First-principles data

La<sub>3</sub>Rh<sub>4</sub>Ga<sub>4</sub> (space group I-43m, cubic) by r²SCAN -> volume 20.7 Å³/atom
Pt<sub>4</sub>Cu<sub>5</sub>Al (space group P-1, triclinic) by r²SCAN -> permittivity at 633 nm (ε1) -5.1, permittivity at 633 nm (ε2) 21
Cs4Ag2BiSb (space group Amm2) by r²SCAN+rVV10 -> mean electron mass 0.47 m_e
Rb2Be3Se4 (space group Ibam) by r²SCAN -> mean electron mass 0.47 m_e